{"formula": "magnesium acetylide", "sg": "#136", "case": "Ti_{Mg} defect, 1 out of 16", "xc": "r²SCAN+rVV10", "net spin magnetic moment per cell [μ_B]": 2, "largest single-site spin moment (m_max) [μ_B]": 1.118}
{"formula": "alpha-TeO2", "sg": "P41212", "case": "Mo substituting for Te, 12.5% Mo", "xc": "GGA-PBEsol", "net spin magnetic moment per cell [μ_B]": 2}
{"formula": "K4Ta3NbO12", "sg": "#229", "case": "W_{Ta} defect, 1 out of 6", "xc": "r²SCAN", "remark": "doubtful", "net spin magnetic moment per cell [μ_B]": 0.333, "largest single-site spin moment (m_max) [μ_B]": 0.057}
{"formula": "Ga6Al15Si2P19", "sg": "#1", "case": "two widely spaced dopants", "xc": "optPBE-vdW", "remark": "doubtful", "net spin magnetic moment per cell [μ_B]": 0.500, "largest single-site spin moment (m_max) [μ_B]": 0.044}